First-principles data

interstitial O near the interface of GeO2 on Ge(001), 7.6 Å into the Ge from interface 1, bonded to 2 Ge at charge 0 | TASK (remark: one site in one model; shallow levels aren't counted) | defect charge stable across the Ge bandgap: 0.00 e